First-principles data

Compound & Case & Method & Remark & Nuclear quadrupole interaction constant C_Q(¹¹⁵In) [MHz] \\
\hline
amorphous 3:1:2 indium-gallium-zinc oxide & In atom (bonded to 6 O at 2.13 to 2.28 Å), defect-free, quenched sample 1 & HSE06 on r²SCAN geometries & such values missed their lab check, which had only other elements; a learned potential made the glass & 164 \\
amorphous 1:1:2 indium-gallium-zinc oxide & In atom (bonded to 5 O; 3.82 Å from the defect) at an O vacancy (charge 0; the missing O was bonded to 1 Ga and 2 Zn; nearest metals Ga at 1.5 Å, Zn at 1.6 Å, Zn at 1.7 Å, Zn at 3.2 Å and Ga at 3.3 Å) & HSE06 on r²SCAN geometries & such values missed their lab check, which had only other elements; a learned potential made the glass & -293 \\